Simulation summary

Q: What does r2SCAN give for intermetallic Ag4Ga2Al in #2?
A: The formation energy from the elements is 0.03 eV/atom.

Q: What does r2SCAN give for Pd6CuGa in P4/mmm?
A: The density of states at the Fermi energy is 0.95 per eV per atom.

Task: estimate the r2SCAN result for La3HfPd12 in P4/mmm.
Answer: average Bader volume of La 18.0 Å^3, average Bader volume of Hf 12.7 Å^3 and average Bader volume of Pd 18.2 Å^3

Q: What does r2SCAN give for Ba2BiIrO6 in P-1?
A: The elastic modulus c44 is 43.0 GPa, the elastic modulus c55 is 44.6 GPa, the elastic modulus c66 is 39.2 GPa, the elastic modulus c14 is -9.0 GPa, the elastic modulus c15 is -5.8 GPa and the elastic modulus c16 is -7.8 GPa.

Q: What does r2SCAN give for hafnium zirconium titanium nitride (Hf3Zr3TiN8) in #166?
A: The lightness (L*) is 62, the a* value is 52, the b* value is 13 and the CIELAB chroma is 53.

Q: What does r2SCAN give for the 121Sb Mössbauer spectrum of palladium antimonide (Pd5Sb2) in #12?
A: The average isomer shift relative to InSb is 1.49 mm/s.

Task: estimate the r2SCAN shifted to the HSE06 gap result for barium tungstate in #11.
Answer: refractive index at 589 nm normal to the bc plane 2.03, n (E ∥ c, λ = 589 nm) 2.16 and RI at 589 nm (along b) 2.20
In the lab, BaWO4 (tetragonal, I41/a) shows a refractive index of 1.8405 (single crystal, at 589 nm, along c, 298 K) and a refractive index of 1.8426 (single crystal, at 589 nm, in the basal plane, 298 K).

Q: What does r2SCAN give for intermetallic Pt6InSn in #123?
A: The (ρλ)_max (worst transport axis) is 19.9 ×10⁻¹⁶ Ω m².

Q: What does r2SCAN+rVV10 give for C12H10Br2 in C2/c?
A: The conduction-band effective mass along b is 4.3 m₀, the me* at 5° from the (100) plane normal is 4.6 m₀ and the electron m* at 5° relative to the c axis is 8.3 m₀.

Task: estimate the r2SCAN result for scandium aluminum carbide (ScAl3C3) in #194.
Answer: average QTAIM charge of Sc 1.78 e, average QTAIM charge of Al 2.36 e and average QTAIM charge of C -2.96 e

Q: What does r2SCAN give for lanthanum cobalt copper germanide (La2Co3CuGe4) in #115?
A: The average QTAIM charge of La is 1.52 e, the average QTAIM charge of Co is -0.33 e, the average QTAIM charge of Cu is -0.21 e and the average QTAIM charge of Ge is -0.46 e.

Task: estimate the r2SCAN result for TiTaCAs in #187.
Answer: average Bader volume of Ti 8.9 Å^3, average Bader volume of Ta 12.5 Å^3, average Bader volume of C 12.8 Å^3 and average Bader volume of As 20.4 Å^3